First-principles data

DFT-r2SCAN predicts that La2CoNi3Ge4 (P-4m2, no. 115) has a rigidity modulus of 59.7 GPa, a modulus of elasticity of 153 GPa, a Poisson ratio of 0.28, a mass per unit volume of 7.79 g/cm3, a bulk modulus B of 116 GPa and a universal elastic anisotropy index of 0.50.